First-principles data

Crystal, Symmetry, Method, Result
triclinic C₇H₁₀N₆O₈S, #2, r2SCAN+rVV10, hole mass 3° off [101] 18 m0
orthorhombic Am(BH₄)₂, #43, DFT (r2SCAN), b-axis hole effective mass 3.8 m0; mh* (∥ a) 4.6 m0; effective mass of holes in the c direction 4.8 m0
monoclinic Cu₃In₃O₈, #14, DFT (r2SCAN), b-axis hole effective mass 4.1 m0; effective mass of holes at 6° to the c-axis 6.4 m0; hole effective mass mh* at 6° from the (100) normal 17 m0
CsTlZn2Cl8, R-3, r2SCAN+rVV10, hole effective mass in the ab plane 4.7 m0; effective mass of holes in the c direction 49 m0
monoclinic LiPaTiO₅, #15, DFT (r2SCAN), mh* along [101] 3.0 m0; b-axis hole effective mass 6.1 m0; hole mass 13° off [10−1] 6.6 m0
hexagonal La₃WO₆(BO₃), #173, DFT (r2SCAN), hole effective mass in the ab plane 18 m0; effective mass of holes in the c direction 4.9 m0
monoclinic K₃AcPu₂S₆, #12, r2SCAN+rVV10, effective mass of holes at 2° to the a-axis 4.0 m0; b-axis hole effective mass 12 m0; hole effective mass at 2° from the normal to the ab plane 42 m0
AuBr, P42/ncm, r2SCAN+rVV10, hole effective mass in the ab plane 0.49 m0; effective mass of holes in the c direction 12 m0
rhombohedral DyCd₂SbO₆, #146, DFT (r2SCAN), hole effective mass in the ab plane 3.8 m0; effective mass of holes in the c direction 4.4 m0
monoclinic C₆H₉NO₅S, #4, r2SCAN+rVV10, b-axis hole effective mass 7.8 m0; mh* (∥ a) 12 m0
tetragonal NaSr₂YF₈, #119, DFT (r2SCAN), hole effective mass in the ab plane 2.8 m0; effective mass of holes in the c direction 14 m0
monoclinic Li₂V(CO₃)(PO₄), #4, r2SCAN+U, b-axis hole effective mass 4.5 m0; hole effective mass at 16° from the normal to the ab plane 14 m0
monoclinic KCuP₂O₆, #15, DFT (r2SCAN), effective mass of holes at 13° to the a-axis 50 m0
monoclinic CmAtBr₂, #12, r2SCAN+rVV10, mh* along [101] 0.45 m0; b-axis hole effective mass 1.8 m0; hole mass 2° off [10−1] 6.2 m0
triclinic C₆H₁₂BO₄N₂Br, #1, r2SCAN+rVV10, effective mass of holes at 11° to the a-axis 25 m0; hole mass 26° off [110] 38 m0
tetragonal CaAgZn₂F₈, #119, DFT (r2SCAN), hole effective mass in the ab plane 7.7 m0